Calculated properties

compound  theory  energy relative to quartz [kJ/mol per T]
ATS-structured SiO2 at a temperature of 360 K and a pressure of 8 bar  PBE-D3(BJ)  10.2